DFT results

crystal	symmetry	system	functional	remark	result
Ba8Hf3Sb4O24	I4/mmm	(101)-oriented surface, top layer Ba (out of Ba2O), then SbO4, Ba2O and O and, on the other side, top layer BaO (out of Ba2O), then O	r2SCAN	-	average surface energy of the two slab faces 1.16 J/m^2; average of the principal surface stresses (mean of both faces, tension positive) 0.8 N/m
Cd3TeS2	Fdd2	(100)-oriented surface, top layer Cd, then CdTeS2, from the bulk band edges	HSE06	-	VBM depth below vacuum 6.15 eV
Bi2CuSbO6	P21/c	Sb antisite on the Bi site (Sb(Bi))	r2SCAN with HSE06 band edges	-	ZPL energy for electron capture by the +1 charge state 2.12 eV; reorganisation energy λ for electron capture by a centre of charge +1 0.45 eV; mean phonon energy of the q → q − 1 electron-capture transition with q = +1 45 meV; lower-bound estimate of the Huang–Rhys parameter S for electron trapping in charge state +1 10.0; classical electron capture barrier for charge state +1 1.54 eV; peak photon energy emitted if electron capture by the +1 charge state is radiative 1.67 eV
nickel silicate hydroxide	P31m	-	r2SCAN+U+rVV10	-	E_form -1.84 eV per atom
La0.25Bi0.75VO4	I41/amd	random alloy	r2SCAN	-	E_form -2.41 eV per atom
Ta9VO25	I-4	(100)-oriented surface, top layer O, then Ta (out of TaO), O (out of TaO2), a half layer of O, TaO (out of TaO2), O (out of TaO) and O, from the bulk band edges	HSE06	-	E_vac − E_CBM 2.65 eV
Mg3Si6P8	P4332	O-for-P substitution (O(P)), Wyckoff position 24e (0.11, 0.14, 0.38), at the chemical potential limit most favorable to the defect	r2SCAN with HSE06 band edges	-	charge-state +1 formation energy (E_F at the VB maximum) 0.23 eV; charge-state 0 formation energy (E_F at the VB maximum) 2.50 eV; charge-state -1 formation energy (E_F at the VB maximum) 3.94 eV
CdGa4As4Se	R3m	vacant As site (Vac(As)), under growth conditions most conducive to the defect, on the 3a site at (0, 0, 0.05)	r2SCAN with HSE06 band edges	further charges may be stable	charge-state -3 formation energy (E_F at the VB maximum) 5.97 eV